crystal, system, method, remark, effective correlation energy U_eff at charge state +1 [eV]
interstitial C near the interface of SiO2 on 4H-SiC(1-100), "0.6 Å into the amorphous SiO2 from interface 2, bonded to 1 O + 1 Si at charge +2, bonded to 3 Si at charge -2", DFT-HSE06, one site in one model; this method missed its lab check, 1.02